First-principles data

[DFT-r2SCAN] a-In-Zn-O (cation ratio In:Zn = 1:3), O atom (bonded to 4 Zn; 2.96 Å from the defect) at an O vacancy with one H 3.4 Å away (charge -1; as H on metal; the missing O was bonded to 4 Zn; the metals nearest to the vacant site are In at 1.8 Å, Zn at 1.9 Å, Zn at 1.9 Å, Zn at 2.7 Å and Zn at 3.1 Å) (remark: such values missed their lab check; a learned potential made the glass; it may ionize in a larger cell; metals trap two of the electrons, and in HSE06 such forms are almost never as stable as charge +1): nuclear quadrupole coupling constant C_Q of ¹⁷O = 1.83 MHz, quadrupolar asymmetry = 0.67
[harmonic transition-state theory on optB88-vdW//rev-vdW-DF2] the reaction SiH3Cl* → SiH2Cl* + H* on Si-terminated tetragonal MoSi2(112) precovered with 16.9 F per nm², 1.24 nm² cell (remark: the same calculation in rev-vdW-DF2 missed its lab check on clean surfaces' barriers; the layer has a lower arrangement that the search missed; the surface itself rearranges; the layer rearranges into a higher form than its reference, and a lower one may exist; may include a further rebuilding of the surface): log10 γ (reaction probability per gas-phase collision with the surface, no blocking by the layer, 300 °C) = -16.2
[r2SCAN ΔSCF] boron nitride (space group #216), Mg_B-H_i associate, charge 0, atom: N with 1 H at 0.99 Å, 3 B at 1.59 to 1.60 Å and 1 Mg at 1.84 Å, 1.0 Å from the defect (remark: such values missed their lab check): ΔEB(N 1s) relative to the perfect crystal = 0.65 eV, N 1s initial-state CLS vs. defect-free bulk = 0.47 eV, final-state term of the N 1s CLS (referenced to the defect-free bulk) = 0.18 eV
[r2SCAN+rVV10] W(110) with 0.9 F per nm² on its terrace, etch step *WOF2 + *F → WOF3(g) (the W is an adatom, and takes F from the terrace), 1.13 nm² cell (remark: not checked against measurements; the saddle may be that of another motion): activation barrier = 0.78 eV, Ea,rev (from the adsorbed products) = 0.41 eV
[TASK on r2SCAN geometries] Be-substituted GaAlAs2 (P-4m2, 3.12% of Al atoms replaced, dopant density 3.4×10²⁰ cm⁻³), ordered alloy, neutral dopants in a periodic supercell, undoped r2SCAN lattice parameters, without SOC (remark: not checked against measurements): hole Fermi energy Ev − EF of the undoped host at equal hole density in the rigid-band approximation = 0.126 eV, DOS at the Fermi level in the rigid-band approximation (undoped host, same hole density) = 4.5e+21 per eV per cm³
[r2SCAN molecular dynamics] F/Si(100)-(2×1) (two F per dimer, one on each atom), one impact of a neutral 50 eV Ar atom, incident at 55° from the normal, on a line that passes 1.84 Å from F 1.5 Å above the top and 1.23 Å from F 1.5 Å above the top, slab at 0 K, at the moment of the greatest force on the projectile (remark: one trajectory, not a mean): force experienced by the projectile = 30.9 eV/Å, distance r from the incident particle to the nearest Si atom = 1.60 Å, depth of the incident particle beneath the highest host atom (negative when above) = -0.56 Å, projectile's kinetic energy = 23.60 eV
[DFT-r2SCAN] monoclinic hafnium dioxide (space group #14), W_Hf-H_i associate, total spin moment of 2 μB in the -1 charge state and 1 μB in the -2 charge state, with a metastable structure in the -2 charge state (remark: one charge would lose its carrier to a band; this method missed its lab check): ε(-1/-2) − Ev = 4.73 eV, Ec − ε(-1/-2) = -0.15 eV
[ωB97M-V/C-PCM//B3LYP-D4] the aqueous cleavage of the Si-Si bond of Si(OH)2-Si on an edge of a ten-atom cage cut from silicon and capped with H, as on a (100) face (a cluster model of silicon) by F⁻ with NH4⁺, 3 further explicit waters, etchant at 1 mol/L, its parts already together, associative path (remark: this method missed its lab check): ΔGRC relative to isolated reactants (T = 25 °C) = 12.9 kJ/mol, G(TS1) − G(separated reactants) for Si–F formation at 25 °C = 42.1 kJ/mol, ΔG for forming the first intermediate, an adduct, from the separate reactants at 25 °C = 20.1 kJ/mol, Gibbs free energy of TS2 (Si–Si bond cleavage) relative to the separated reactants at 25 °C = 29.5 kJ/mol, G_rel of intermediate 2 after bond scission and attachment of a new group to the center (25 °C, reference: separated reactants) = 9.5 kJ/mol, Gibbs energy ΔG of transition state 3 (hydrogen transfer step) with respect to infinitely separated reactants at 25 °C = 21.8 kJ/mol
[DFT-r2SCAN] lead-doped P6₃mc ZnO with 1.39% substitution on the zinc sublattice (5.9×10²⁰ dopant atoms/cm³), periodic charge-neutral doping, pristine r2SCAN lattice constants, SOC not included (remark: not checked against measurements; the conduction band edge is ill-defined): shift of the lowest split CBM level upon doping = -0.858 eV, spectral weight of the lowest sublevel of the split CBM = 31 %, shift of the second-lowest split CBM level upon doping = 0.301 eV, fraction of conduction-band-edge spectral weight in the second lowest of the split levels = 68 %
[DFT-PBEsol] P21/c phase of ZrO2, epitaxially strained to the (011) plane of the polar phase at +2% biaxial strain, in its own lowest-energy orientation (remark: not checked against measurements): energy referenced to the polar Pca21 film = 13.9 meV per formula unit
[r2SCAN+rVV10] low-cristobalite SiO2(101) carrying 4.9 single silanol (≡Si–OH) sites per nm², etch step (*CH2)SiF3 + HF(g) + NH3(g) → *CH3 + NH3(g) + SiF4(g) (HF breaking the last Si-C back bond, with NH3 as the proton's relay), 1.63 nm² slab model (remark: the saddle covers only a later part of the step): lower bound on the imaginary frequency of the transition state = 1049 cm^-1
[vdW-DF2] NH2 on the bare ruthenium (10-10) surface, molecularly adsorbed at 1.09 per nm² (remark: the same calculation in r2SCAN+rVV10 missed its lab check): binding energy to the surface (negative if bound) = -3.07 eV
[PBE0-D3(BJ)//ωB97X-D3(BJ)] gas-phase conversion of Al(CH3O)2(CH3) to Al(CH3O)3 via protonolysis by CH3OH with release of CH4 (remark: the same calculation in ωB97M-V missed its lab check on activation energies): singlet TS enthalpy relative to isolated reactants (T = 298 K) = -17.8 kJ/mol
[DFT-r2SCAN] S diffusion along the Σ27 (115)[1-10] symmetric tilt grain boundary in fcc Cu (remark: this method missed its lab check): sum of migration energy along [1-10] and any defect formation energy = 0.74 eV, sum of migration energy along [55-2] and any defect formation energy = 1.13 eV, activation energy in the easiest direction minus the bulk value = -0.73 eV, lowest grain-boundary diffusion activation energy relative to bulk, including the segregation energy = -1.07 eV
[DFT-HSE06] corundum (aluminium oxide), Al_i, total spin moment of 1 μB in the 0 charge state and 0 μB in the -1 charge state, with a metastable structure in the 0 charge state: total mass-weighted distortion ΔQ (0/-1) = 1.76 amu^½ Å, largest atom displacement on changing charge state, 0/-1 = 0.20 Å
[ωB97M-V/C-PCM//B3LYP-D4] solution-phase oxidation of the Si-Si linkage of SiF3-Si(SiH3)2GeH3 (a molecular cluster representing SiGe) by HO2⁻ in water, explicit solvation by 3 extra waters, 1 molar etchant, oxidation in more than one elementary step (remark: this method missed its lab check): Gibbs free energy barrier at 25 °C (largest rise from the reactants or any preceding minimum) = 37.7 kJ/mol, per-bond log10 TST rate (rate in s⁻¹) for 1 M etchant at T = 25 °C = 6.2
[LAK on r2SCAN geometries] a-Ga-Zn-O (cation ratio Ga:Zn = 2:1), O atom (bonded to 2 Ga; 3.42 Å from the defect) at an O vacancy with one H 2.2 Å away (charge -1; as H on metal; the missing O was bonded to 2 Ga and 1 Zn; the metals nearest to the vacant site are Ga at 1.2 Å, Zn at 1.9 Å, Ga at 2.4 Å, Ga at 2.7 Å and Zn at 3.1 Å) (remark: such values missed their lab check; a learned potential made the glass; metals trap two of the electrons): nuclear quadrupole coupling constant C_Q of ¹⁷O = 4.44 MHz
[optB88-vdW//rev-vdW-DF2] reaction Cu(CH3N(CH3)CH2C(CH3)O)(dmap)* → Cu(dmap)* + CH3N(CH3)CH2C(CH3)O* on Al/Cu-terminated θ-CuAl2(101), dmap: 1-dimethylamino-2-propoxide (remark: this method puts whole depositions too far uphill; a bond is so stretched that an adsorbate may be little more than its pieces): energy of reaction with all species adsorbed separately = -1.25 eV
[HSE06 on r2SCAN+rVV10 geometries] tetragonal (P42/nmc) Hf0.5Zr0.5O2 with Mg on 6.25% of the cation sites and Ta on 12.5% of the cation sites, stress-free, one quasi-random Hf13Zr13Ta4Mg2O64 cell (remark: the same calculation in r2SCAN+rVV10 missed its lab check; the tetragonal cell is distorted, and is tetragonal only on average): total energy difference with respect to the polar Pca2_1 polymorph = 38.7 meV per formula unit
[PBEsol on HSE06 geometries] bixbyite indium sesquioxide, C_O-Sn_In associate, charge 0, spin 1/2, on the In site with 6 O at a mean 2.18 Å, about C1 symmetry, nucleus: In with 1 C at 2.15 Å and 5 O at 2.19 to 2.29 Å, 2.15 Å from the atom with the most spin: ¹¹⁵In nuclear quadrupole coupling constant = -307 MHz, net spin within the atom's Voronoi cell = 0.003 electrons
[DFT-r2SCAN] rhombohedral barium titanium oxide, Y_Ba: N_unpaired (q = +1) = 0.0, N_unpaired (q = 0) = 1
[r2SCAN+rVV10] Sr adatom on a free-standing InSe monolayer containing a single top-layer Se vacancy (remark: this method missed its lab check): transition-state energy relative to the isolated atom, for passage through the sheet = -1.93 eV, formation energy of the pass-through transition state, referenced to bulk Sr = 0.05 eV, energy difference between the penetration transition state and an adatom on the pristine sheet, positive if the transition state is higher = -0.47 eV
[PBE0-D3(BJ)/SMD//B3LYP-D4] H3PO4-mediated Si–N bond cleavage in the SiF3-NHSiH3 cluster model of SiN_x in water, extra explicit waters: 6, etchant: 1 M, mechanism: associative (remark: this method missed its lab check): G(INT3, adduct) − G(separated reactants) at 25 °C = -21.7 kJ/mol, G_rel of the 4th TS (H transfer, 25 °C, zero at separated reactants) = -12.2 kJ/mol, G_rel of the 4th intermediate (adduct, 25 °C, separated reactants as reference) = -23.2 kJ/mol, Gibbs free energy at 25 °C of the fifth transition structure (breaking Si–N bond) referenced to the infinitely separated reactants = 17.7 kJ/mol, ΔG of the product complex vs. separated reactants (25 °C) = -40.8 kJ/mol
[LAK on r2SCAN geometries] Si (Fd-3m) with Be on 1.56% of the Si sites (7.7×10²⁰ cm⁻³), periodic array of neutral dopants, at the undoped r2SCAN lattice, no spin-orbit coupling (remark: the same calculation in HSE06 missed its lab check): computed bandgap shift of the undoped host with the same number of holes and a uniform compensating background = 0.032 eV, m*h,opt of the undoped host at matched carrier density with jellium compensation = 0.411 m_0, unscreened plasma energy Ep of the host crystal with the same hole density compensated by jellium instead of dopant ions = 2.28 eV